Calculated properties

According to r²SCAN+rVV10, Br2 Fr1 Tl1 (R$\bar{3}$m, No. 166) has an energy separation ΔE to the next valence band of 0.74 eV.